Ga_As defect near the Al2O3/In0.5Ga0.5As(001) interface with cation termination, in In0.5Ga0.5As, 7.9 Å from Al2O3/In0.5Ga0.5As interface 2, lower cation-terminated In0.5Ga0.5As(001) face, site coordinated by 2 Ga and 2 In by hybrid DFT (HSE06) (remark: one site in one model) → net magnetic moment (spin only) in charge state -2 0.00 μB, distance from the Ga atom to its nearest bonded neighbour, Ga, charge state -2 2.388 angstrom, IAO charge of the Ga atom, charge state -2 -0.46 e
amorphous Ga2O3, Ga atom (bonded to 4 O; 2.84 Å from the defect) at interstitial H (charge -1; as a hydroxyl; nearest metals Ga at 2.4 Å, Ga at 2.6 Å, Ga at 2.8 Å, Ga at 2.8 Å and Ga at 2.9 Å) by DFT (r2SCAN) (remark: such values missed their lab check; a learned potential made the glass; metals trap two of the electrons; the sign means little, as η is near 1) → ⁷¹Ga C_Q 18.5 MHz, asymmetry parameter of the nuclear quadrupole interaction 0.90
amorphous Ga-Zn oxide (Ga:Zn = 2:1), Ga atom (bonded to 4 O; 3.71 Å from the defect) at interstitial H (charge -1; as a hydroxyl; nearest metals Zn at 2.3 Å, Ga at 2.4 Å, Ga at 2.5 Å, Ga at 2.7 Å and Ga at 2.8 Å) by DFT (r2SCAN) (remark: such values missed their lab check; a learned potential made the glass; metals trap two of the electrons; includes a lasting rearrangement of the glass) → ⁷¹Ga C_Q 22.1 MHz, asymmetry parameter of the nuclear quadrupole interaction 0.51
4H-SiC, Au interstitial, polytype 4H, defect charge +2, total spin 1/2, point group close to Cs by r2SCAN on HSE06 geometries → sum of Au atomic spin populations 0.16 electrons, sum of C atomic spin populations 0.75 electrons, sum of Si atomic spin populations 0.09 electrons
reactant complex of the gas-phase protolysis Pt(CH3)2(cod) + (CH3)2NNH2 → Pt(CH3N(CH3)NH)(CH3)(cod) + CH4, singlet; cod: 1,5-cyclooctadiene by ωB97X-D3(BJ) → entropy relative to the separated reactants at 298 K and 1 bar -166.6 J/(mol K), Hirshfeld group charge Q of the atoms originating from the first reactant 0.01 e
OH adsorbed at the bare (100) facet of TaC, not dissociated, surface concentration 0.78E14 cm-2 by r2SCAN+rVV10 → substrate deformation energy E_def,sub 0.85 eV, adsorbate deformation energy 0.01 eV, interaction energy of the strained adsorbate and surface in the distortion/interaction analysis -4.98 eV, non-local dispersion part of the adsorption energy -0.08 eV, change in zero-point energy upon adsorption 0.11 eV, largest harmonic wavenumber of the adsorbed species 3864 cm⁻¹
Cu [#225], ordered substitutional alloy with Ga occupying 1/16 of the Cu sites, Cu15Ga (neutral, Im-3m), loaded in tension along [110] with the transverse and shear stresses relaxed by DFT (r2SCAN) → lateral strain ε_lat normal to the plane containing the load axis and [001] at 1% longitudinal tensile strain 0.2 %, lateral strain ε_lat normal to the plane containing the load axis and [001] at 2.5% longitudinal tensile strain 0.4 %, lateral strain ε_lat normal to the plane containing the load axis and [001] at 5% longitudinal tensile strain 1.0 %, lateral strain ε_lat normal to the plane containing the load axis and [001] at 6.2% longitudinal tensile strain 1.3 %, lateral strain ε_lat normal to the plane containing the load axis and [001] at 6.9% longitudinal tensile strain 1.6 %, lateral strain ε_lat normal to the plane containing the load axis and [001] at 7.5% longitudinal tensile strain 1.8 %
rock salt GaN with Li on 12.5% of the cation sites and Ta on 12.5% of the cation sites, stress-free, one quasi-random Ga36Li6Ta6N48 cell by r2SCAN+rVV10 (remark: not checked against measurements) → unit-cell dimension a 4.253 angstrom
O2* dissociation to 2 O* on Rh(211) + 1.7 hfac/nm², 1.78 nm² cell, hfac: hexafluoroacetylacetonate by harmonic transition-state theory on r2SCAN+rVV10//rev-vdW-DF2 (remark: the same calculation in rev-vdW-DF2 missed its lab check on clean surfaces' barriers; the layer has a lower arrangement that the search missed; the search may have missed a lower arrangement of the layer; the slab's lower magnetic state isn't used) → log10 k_fwd (s⁻¹) at 200 °C 9.7, log10 k_fwd (s⁻¹) at 300 °C 10.3, log10 k_fwd (s⁻¹) at 400 °C 10.7, 300 °C reverse rate constant per site at unit coverages, log10(k/s⁻¹) -13.5
GaAs [F-43m], interstitial Zn at the As core of the Lomer edge dislocation, Burgers vector 1/2⟨110⟩, line along ⟨110⟩, glide plane (001), core structure: 5/7 ring, one defect per 16.0 Å of line by HSE06 on r2SCAN geometries (remark: the same calculation in r2SCAN missed its lab check in Si; may be much too strong, as the cell's other dislocations add to the shear; the crystal between the cell's cores is strongly sheared) → binding energy to the dislocation, positive if they attract, Fermi level 47% of the way up the gap, charge 0 at the core and +2 in the bulk 1.20 eV, E_b to the dislocation (q = 0, E_b > 0 attractive) 1.49 eV
cubic Y2O3 [Ia-3], N on O's site next to a vacancy of Y, charge +1, C1 symmetry, local vibrational mode: the 2nd highest of 3 found about its light atoms, an asymmetric O-N-O stretch by RPBE at r2SCAN's lattice (remark: its lab check passed, but had no case like this; the defect has a further local mode, which wasn't calculated) → harmonic frequency ω 814 cm⁻¹
gaseous Ir(acac)3, name: tris(acetylacetonato)iridium by G0W0@ωB97X-D3(BJ)//ωB97X-D3(BJ) (remark: not checked against measurements) → ionization energy of occupied level 19, counted from the highest, degenerate levels grouped 15.9 eV, ionization energy of occupied level 20, counted from the highest, degenerate levels grouped 16.4 eV, ionization energy of occupied level 21, counted from the highest, degenerate levels grouped 17.3 eV, ionization energy of occupied level 22, counted from the highest, degenerate levels grouped 18.2 eV, ionization energy of occupied level 23, counted from the highest, degenerate levels grouped 19.1 eV, ionization energy of occupied level 24, counted from the highest, degenerate levels grouped 22.3 eV
gaseous GeH(vinyl), name: hydrido(vinyl)germanium by binary-encounter-Bethe (BEB) theory on G0W0 levels//ωB97X-D3(BJ) (remark: this method missed its lab check) → peak total electron-impact ionisation cross-section 9.80 Å²
rutile TiO2 [P42/mnm], Tc on Ti's site, net spin 1 μB at charge +2 and 2 μB at charge +1 by DFT (r2SCAN) (remark: depends on the cell's size; from an extrapolated curve; such barriers missed their lab check, and real ones can be far lower) → height of the crossing point above the initial-state minimum in the configuration coordinate diagram, electron capture at q = +2 0.13 eV
chlorinated monoclinic HfO2(-111), with 9.2 Cl per nm², ligand transfer Cl* + HI → I* + HCl, which hands I to a top Hf atom (originally bonded to 4 O and 3 Cl), 1.31 nm² cell by r2SCAN+rVV10 (remark: this method missed its lab check on barriers; a far lower form of the product probably exists; a lower path may exist; includes the strain of a crowded layer; the saddle may be that of another motion) → reverse reaction barrier with the products still adsorbed 0.32 eV
TiSi [#62], P interstitial, ground-state site, P source gas: P2 by RPBE on rescaled r2SCAN geometries (remark: not checked against measurements) → heat of solution without zero-point correction 2.13 eV, ΔE_sol (with r2SCAN ZPE correction) 2.17 eV